DFT results

A scandium atom occupying an yttrium lattice site (Sc_Y) (site 2 of 4) in orthorhombic Y₆PdNi (No. 26) (1 out of 24) was studied in SevenNet-0 (machine-learned potential), where its substitution energy equals 0.0 eV. An yttrium atom occupying a lanthanum lattice site (Y_La) in trigonal NaCaLaF₆ (No. 143) (1 out of 6) was studied in GGA-PBEsol, where its substitution energy equals -0.1 eV. Within GGA-PBEsol, I substituting for Te (site 3 of 3) in Cu2SiTe3 (Cc) (1 in 18) is found to have a substitution energy of 0.6 eV. S substituting for O (site 3 of 3) in La3SnO3 (P-1) (1 in 12) was studied in SevenNet-l3i5 (machine-learned potential), where its substitution energy equals 2.7 eV. A selenium atom occupying an arsenic lattice site (Se_As) (next to 4 Al) in monoclinic Ga₃Al₂As₃Sb₂ (No. 5) (1 out of 9) was studied in MS0 (remark: doubtful: it includes the strain energy of another functional's geometry), where its substitution energy equals 0.5 eV. Within MACE-MPA-0 (machine-learned potential), a bismuth atom occupying a tellurium lattice site (Bi_Te) (next to 3 Au, 1 Sb and 2 Sn) in monoclinic AuSnSbTe₃ (No. 11) (1 out of 12) is found to have a substitution energy of 0.3 eV. A bismuth atom occupying an antimony lattice site (Bi_Sb) in monoclinic In₃AlP₃Sb (No. 6) (1 out of 4) was studied in GGA-PBEsol, where its substitution energy equals 0.5 eV. Within r²SCAN, a tungsten atom occupying a titanium lattice site (W_Ti) (5-fold site) in orthorhombic Ti₄N₃ (No. 65) (1 out of 16) is found to have a substitution energy of 3.0 eV. Sc substituting for La in SrLaY2Co (P2/m) (1 in 6) was studied in HSE06, where its substitution energy equals 0.2 eV. Ba substituting for Ca in CaMgNi2In4 (Amm2) (1 in 4) was studied in HSE06, where its substitution energy equals 0.6 eV. Within PET-OMAD-S (machine-learned potential), a gold atom occupying a platinum lattice site (Au_Pt) in tetragonal BaPtN (No. 131) (1 out of 8) is found to have a substitution energy of 1.1 eV. Mg substituting for Na in NaLa2RuO6 (P21/c) (1 in 4) was studied in optB88-vdW (remark: not the ground state; doubtful: it includes the strain energy of another functional's geometry), where its substitution energy equals -2.3 eV. Within rSCAN, a silicon atom occupying a germanium lattice site (Si_Ge) in orthorhombic CdZnGeO₄ (No. 24) (1 out of 4) (remark: doubtful: it includes the strain energy of another functional's geometry) is found to have a substitution energy of -3.5 eV. Within r²SCAN, a gold atom occupying a palladium lattice site (Au_Pd) in tetragonal MgPd₂Ag (No. 123) (1 out of 16) is found to have a substitution energy of -0.1 eV. Fe substituting for Pd in ScPtPdNi (Pmmm) (1 in 8) was studied in GGA-PBEsol, where its substitution energy equals 1.0 eV. A magnesium atom occupying a silver lattice site (Mg_Ag) in hexagonal Pt₃Ag (No. 187) (1 out of 9) was studied in r²SCAN+SOC (remark: doubtful: it includes the strain energy of another functional's geometry), where its substitution energy equals -1.6 eV. An iodine atom occupying a sulfur lattice site (I_S) (next to 1 Mo and 2 W) in orthorhombic WMoS₂Se₂ (No. 25) (1 out of 8) was studied in LDA (remark: doubtful: it includes the strain energy of another functional's geometry), where its substitution energy equals 2.0 eV. A scandium atom occupying a hafnium lattice site (Sc_Hf) in tetragonal HfCoGe₂ (No. 129) (1 out of 8) was studied in GGA-PBEsol, where its substitution energy equals -0.2 eV. Within GGA-PBEsol, Au substituting for Co in CaCoSb2 (P4/nmm) (1 in 8) is found to have a substitution energy of 0.1 eV. Within GGA-PBEsol, a gallium atom occupying a tungsten lattice site (Ga_W) in α-WO₃ (No. 129) (1 out of 8) is found to have a substitution energy of 7.4 eV. An antimony atom occupying a phosphorus lattice site (Sb_P) in triclinic ZnFePO₅ (No. 2) (1 out of 4) was studied in LDA (remark: doubtful: it includes the strain energy of another functional's geometry), where its substitution energy equals 5.4 eV. Within SevenNet-l3i5 (machine-learned potential), a scandium atom occupying a lanthanum lattice site (Sc_La) in cubic SrLa₂O₄ (No. 227) (1 out of 8) is found to have a substitution energy of 0.1 eV. Within HSE06, a gold atom occupying an iridium lattice site (Au_Ir) in rhombohedral Y₂IrNi₃ (No. 166) (1 out of 4) (remark: doubtful: it includes the strain energy of another functional's geometry) is found to have a substitution energy of 0.4 eV. Within r²SCAN, a lead atom occupying a bismuth lattice site (Pb_Bi) (site 2 of 2) in trigonal GeBi₄Se₇ (No. 164) (1 out of 12) (remark: doubtful: it includes the strain energy of another functional's geometry) is found to have a substitution energy of 0.3 eV.